Simulation summary

amorphous InGaZnO4 with a low mass density of 5.24 g cm⁻³, Ga atom (bonded to 4 O at 1.84 to 1.86 Å), defect-free, quenched sample 6 by r2SCAN with semicore states (remark: such values missed their lab check; a learned potential made the glass) -> ⁷¹Ga quadrupole coupling C_Q (eQV_zz/h) 11.4 MHz
a 5-layer stack of MoS2 in AbA BcB CaC AbA BcB stacking, sites lettered from the bottom, anions in capitals by rev-vdW-DF2 with spin-orbit coupling (remark: not checked against measurements) -> conduction band edge at a fraction 0.56 of the path from Γ to K with respect to the vacuum level above the slab -4.753 eV, layer 1 character of the conduction-band minimum (bottom layer = 1) 30 %, layer 2 character of the conduction-band minimum (bottom layer = 1) 40 %, layer 3 character of the conduction-band minimum (bottom layer = 1) 22 %, layer 4 character of the conduction-band minimum (bottom layer = 1) 7 %, layer 5 character of the conduction-band minimum (bottom layer = 1) 1 %
Sc-doped polar orthorhombic Hf0.5Zr0.5O2 (Pca2₁) with Sc on 12.5% of cation sites and charge-compensating vacancies on 3.12% of O sites, stress-free, one quasi-random Hf14Zr14Sc4O62 cell by r2SCAN+rVV10 -> ⟨Z*⟩ of Sc 3.93 e, ⟨Z*⟩ of Hf 5.19 e, ⟨Z*⟩ of Zr 5.29 e, ⟨Z*⟩ of O -2.62 e
gas-phase electron-impact dissociative ionization HfO(OH)2 + e⁻ → O⁺ + Hf(OH)2 + 2e⁻ by r2SCAN-D4//ωB97X-D3(BJ) (remark: not checked against measurements) -> 0 K thermochemical threshold energy 21.11 eV
gaseous Pd(OAc), name: (acetato)palladium by ωB97M-V//ωB97X-D3(BJ) (remark: spin-contaminated; lacks the spin-orbit correction) -> energy change of the cation on relaxation from the neutral geometry -0.51 eV
the Ni adatom on Al/Ni-terminated D513 Ni2Al3(01-11), ideal cut, lowest-energy termination by RPBE (remark: not checked against measurements; a lower form of the defect may exist; this ideal face wouldn't be stable in equilibrium) -> effective energy of formation at 300 °C with respect to the bulk stoichiometric crystal 1.12 eV
gaseous SiCl2(OMe), name: dichloro(methoxo)silicon by CCSD(T)//ωB97X-D3(BJ) (remark: not checked against measurements) -> IE_v 8.60 eV, ionization energy (adiabatic) 7.21 eV, EA (vertical) 1.43 eV, adiabatic electron affinity 2.57 eV, first VDE of the corresponding monoanion 3.53 eV
gas-phase reaction [AlCl2(OEt)]2 → 2 AlCl2(OEt) by a collision-limit estimate on r2SCAN-D4//PBE0-D3(BJ) (remark: not checked against measurements) -> upper bound on log10(k∞/s⁻¹) at 200 °C -11.4, upper bound on log10(k∞/s⁻¹) at 300 °C -5.7, upper bound on log10(k∞/s⁻¹) at 400 °C -1.7
gaseous MoCp(OMe)2⁺, singlet, cation of: (cyclopentadienyl)dimethoxomolybdenum by B2GP-PLYP-D3(BJ)//ωB97X-D3(BJ) -> triplet energy relative to the singlet (without ZPE) 0.40 eV
amorphous-SiO2/β-Ga2O3(010) stack, Ga atom (bonded to 6 O at 1.93 to 2.18 Å; 5.4 Å into the β-Ga2O3 from the interface) in a stack by r2SCAN ΔSCF on HSE06 geometries (remark: atoms' shifts narrowly missed their lab check; one small model of the interface) -> Ga 2p binding energy shift with respect to the average peak position within the β-Ga2O3 0.10 eV
gas-phase bond fission of HfH4 yielding HfH3 + H by r2SCAN-D4//ωB97X-D3(BJ) (remark: not checked against measurements) -> BDE at 0 K 3.26 eV
gaseous CuFCl⁺, triplet, cation of: chlorofluorocopper by r2SCAN-D4//ωB97X-D3(BJ) (remark: the singlet is spin-contaminated, so the true gap is probably about twice this; a ground state's spin is unsure; an electronic state is unsure) -> singlet–triplet splitting ΔEST (singlet minus triplet, no ZPE) 0.19 eV
diamond-cubic Ge in Fd-3m, H_i diffusion, path: the lowest for long-range travel, charge -1 by DFT (PBEsol) (remark: the same calculation in r2SCAN missed its lab check) -> lowest eigenvalue of the saddle-point elastic dipole tensor relative to the orientation-averaged ground state (positive for lattice expansion) -1.0 eV, intermediate principal value of the saddle-point elastic dipole tensor relative to the orientation-averaged ground state (positive = expansive) 2.0 eV, highest principal value of the activation elastic dipole tensor (saddle point minus orientation-averaged ground state, positive for expansion) 2.0 eV
the gas-phase dissociative electron attachment e⁻ + HfCl4(PMe3) → HfCl3(PMe3) + Cl⁻ by r2SCAN-D4//ωB97X-D3(BJ) (remark: not checked against measurements) -> 0 K thermochemical threshold energy 1.49 eV
the gas-phase dissociative electron attachment e⁻ + MoFCl5 → MoFCl4 + Cl⁻ by PBE0-D3(BJ)//ωB97X-D3(BJ) (remark: not checked against measurements) -> 0 K thermochemical threshold energy -2.18 eV
tetragonal polymorph of Hf0.5Zr0.5O2 (P42/nmc) with cerium replacing 6.25% of the host cations, clamped to the polar phase's (111) plane at -2% biaxial strain, in its own lowest orientation, one quasi-random Hf15Zr15Ce2O64 cell by r2SCAN+rVV10 (remark: this method missed its lab check; the tetragonal cell is distorted, and is tetragonal only on average) -> average clamped static dielectric constant 26.0, out-of-plane static dielectric constant (constant strain, fourfold axis ~55° from the surface normal) 24.3, lowest eigenvalue of the clamped static dielectric tensor 17.2, middle eigenvalue of the static dielectric tensor at fixed strain 28.7, greatest principal value of the static relative permittivity tensor at zero strain change 32.3
cyclo[CH(CH(CH3)2)CH2CH2CH(CH3)CH2CH2] adsorbed on Ru(10-11) by optB88-vdW//rev-vdW-DF2 (remark: the same calculation in rev-vdW-DF2 missed its lab check) -> adsorption energy E_ads (negative = bound) -1.39 eV, ΔEf [CH4(g)/H2(g) reference] 4.85 eV
wurtzite GaN, H_i-N_i, charge +1, C1 symmetry, local vibrational mode: the highest of 7, mainly a stretch of N-H by RPBE at r2SCAN's lattice -> harmonic vibrational frequency 3095 cm^-1
Co in P63/mmc, cleavage through a sheet of interstitial H in the (0001) plane, 6.37 H per nm² or 1 per 3 primitive cells of the plane, neutral cell, cut between atomic planes 1.98 Å apart by DFT (PBEsol) -> cleavage stress σ at an opening of 2.2 Å (unrelaxed) 4.32 GPa
the reaction CCCCC* → CCC* + C2* on Rh(111) by r2SCAN+rVV10//rev-vdW-DF2 (remark: the same calculation in rev-vdW-DF2 missed its lab check; the slab's lower magnetic state isn't used) -> activation energy (Ea) relative to the adsorbed reactant state 1.53 eV
MoO2Br2* dissociation to MoOBr2* + O* on O/Mo(110) with an initial coverage of 6.2 O atoms/nm², 1.12 nm² cell by r2SCAN+rVV10//rev-vdW-DF2 (remark: the same calculation in rev-vdW-DF2 missed its lab check on clean surfaces' barriers; the layer rearranges into a higher form than its reference, and a lower one may exist; it may split as it lands) -> activation energy (Ea) relative to the adsorbed reactant state 0.59 eV
an isolated pair of neutral Mg and Sb atoms, lowest electronic state found, relative to the separate atoms by scalar-relativistic ωB97M-V (remark: not checked against measurements) -> pair potential V(r) at r = 0.2 Å 10863.0 eV, pair potential V(r) at r = 0.25 Å 6693.4 eV, pair potential V(r) at r = 0.3 Å 4446.9 eV, pair potential V(r) at r = 0.35 Å 3103.5 eV, pair potential V(r) at r = 0.45 Å 1586.4 eV, pair potential V(r) at r = 0.5 Å 1169.5 eV
periodic (110) heterostructure of alternating SrTiO3 and BaZrO3 perovskite layers, 3 and 1 cation planes in turn, stress-free, space group Pmc21, pseudocubic axes a ≤ b by DFT-LDA (remark: not checked against measurements; its symmetry isn't settled; omits the quantum motion that keeps real SrTiO3 non-polar) -> mean Ti polar displacement along the a axis 0.000 Å, average polar displacement of Ti along b 0.000 Å, site-averaged Ti polar displacement δc 0.135 Å
homogeneous gas reaction in which SiF4 and Al(CH3)3 swap ligands to yield SiF3CH3 and Al(CH3)2F by r2SCAN-D4//ωB97X-D3(BJ) (remark: not checked against measurements) -> singlet TS enthalpy relative to isolated reactants (T = 298 K) 16.9 kJ mol⁻¹